DFT results

A substitutional La impurity in diamond (carbon) (charge state +1) was studied in PBEsol (remark: from a small supercell, whose images affect the defect strongly), where its on-site force constant of La along the softest direction equals 31.1 eV/Å², its middle eigenvalue of the on-site force-constant matrix of La equals 31.1 eV/Å² and its on-site IFC of La (stiffest axis) equals 73.7 eV/Å². A La-for-Al substitution in AlAs (aluminum arsenide) (charge-neutral) was studied in HSE06 (remark: its small supercell probably lowers the symmetry; from a small supercell, whose images affect the defect strongly), where its on-site IFC of La (isotropic) equals 9.3 eV/Å². La on Si's site in 3C-SiC (space group F-43m) (neutral, 1 unpaired electron) was studied in PBEsol (remark: from a small supercell, whose images affect the defect strongly; sensitive to a small gap between the defect's levels), where its on-site force constant of La along the softest direction equals 14.3 eV/Å², its middle eigenvalue of the on-site force-constant matrix of La equals 14.3 eV/Å² and its on-site IFC of La (stiffest axis) equals 21.7 eV/Å². A La-for-Hf substitution in monoclinic hafnium dioxide (space group P21/c) (charge state -1) was studied in PBEsol, where its on-site force constant of La along the softest direction equals 17.0 eV/Å², its middle eigenvalue of the on-site force-constant matrix of La equals 21.0 eV/Å² and its on-site IFC of La (stiffest axis) equals 24.5 eV/Å².